First-principles data

At the HSE level, C replacing P (C_{P}) in chalcopyrite CdGeP2 [I-42d, #122] shows a (0/−) CTL above the VBM of 0.02 eV and a (0/−) CTL below the CBM of 1.65 eV.